O(0.5 ML, 3-fold hollow, 2×1)/Mo(110) versus a-HfO$_2$ with 6.7 OH/nm², initial uptake of MoO2Cl2 with no inhibitor, P$_{prec}$ = 10 Pa | transition-state theory on optB88-vdW//r²SCAN+rVV10 (no better than guessing on published processes) (remark: r2SCAN+rVV10 missed its lab check on sticking probabilities; first steps on ideal surfaces, not a film's selectivity; one patch of a glass that a learned potential made; the limits are for a further step that takes 1 s or no time; this approach missed its lab check on selectivity; uptake on O-covered Mo may be too high) | lower limit of log10 of the uptake rate on O-covered Mo over that on HfO2 (550 °C) -4.0 | upper limit of log10 of the uptake rate on O-covered Mo over that on HfO2 (550 °C) 0.1